Calculated properties

TeS [P3_121, No. 152]; the study of doping limits (r²SCAN+rVV10, against HSE06's band edges); p-type doping limit relative to the valence band maximum -0.17 eV